First-principles data

r2SCAN run on MnCoB (Fmmm) finished: net spin moment = 0.63 μB per atom
r2SCAN run on TiTaH (P4/nmm) finished: calculated band-gap energy = 0.00 eV
PBE run on La₂ScCu₂ (P4/mbm) finished: theoretical density = 6.02 g cm⁻³, formation energy with respect to competing phases = 80 meV/atom, cohesive energy Ec = 4.03 eV atom⁻¹, electronic density of states at the Fermi level N(EF) = 1.16 per eV per atom
HSE06, on the structure from r²SCAN+rVV10 run on Na3Al5P6 (P31m) finished: HSE06 electronic dielectric constant = 6.50
r2SCAN run on KVOF₃ (Cmc2₁) finished: ΔHf = -3.06 eV atom⁻¹
r2SCAN run on Li2Sr (P63/mmc) finished: net spin moment = 0.00 μB per atom
r2SCAN run on YbPO4 (I41/a) finished: theoretical density = 7.07 g cm⁻³, formation energy with respect to competing phases = 66 meV/atom, cohesive energy Ec = 5.81 eV atom⁻¹
r²SCAN+rVV10 run on CdMoTeO6 (P-421m) finished: net spin moment = 0.00 μB per atom
r²SCAN+rVV10 run on Sr4SiI2Br2 (C2/m) finished: net spin moment = 0.00 μB per atom
r²SCAN+D4 run on ordered TeBr₀.₅Cl₀.₅ (C2/m) finished: ΔHf = -0.36 eV atom⁻¹
r2SCAN run on CdAl₂GeN₄ (Cmc2₁) finished: net spin moment = 0.00 μB per atom
r²SCAN+rVV10 run on Mg(OH)₂·H₂O (Pc) finished: net spin moment = 0.00 μB per atom
r2SCAN run on FeBe₄Si (F4̄3m) finished: theoretical density = 4.06 g cm⁻³, formation energy with respect to competing phases = -33 meV/atom, cohesive energy Ec = 4.25 eV atom⁻¹
r²SCAN+rVV10 run on Cs₅U₂S₄ICl₈ (Immm) finished: theoretical density = 4.16 g cm⁻³, formation energy with respect to competing phases = -5 meV/atom, cohesive energy Ec = 4.01 eV atom⁻¹
PBE run on Mn₃Fe₂B₂ (Amm2) finished: ΔHf = -0.22 eV atom⁻¹
r²SCAN+rVV10 run on formic acid (CH2O2) (Pna21) finished: volume = 9.1 A^3/atom